Computed values

Task: estimate the PBEsol on HSE06 geometries result for substitutional Y on the Si site (Y_Si) in beta-Si3N4 (Q = -2, S = 1/2, point group ~Cs) (remark: this charge is never the stable one).
Answer: sum of N atomic spin populations 0.33 electrons, sum of Si atomic spin populations 0.46 electrons and sum of Y atomic spin populations 0.22 electrons